When potassium bismuth niobium oxide (K2BiNbO6) (P4/mmm, no. 123) is calculated with DFT-PBE (remark: doubtful), the density of states within about 0.2 eV of the Fermi energy is 0.158 states/eV per atom.